| crystal | symmetry | case | method | transition-state palladium magnetic moment [μB] | transition-state relaxation volume [Å^3] | shortest Pd-Hf interatomic distance at the saddle point [angstrom] |
|---|---|---|---|---|---|---|
| Hf | P63/mmc | Pd diffusion via vacancies, replacing hafnium, with a hafnium-site vacancy as its partner | r2SCAN | 0 | -13.8 | 2.60 |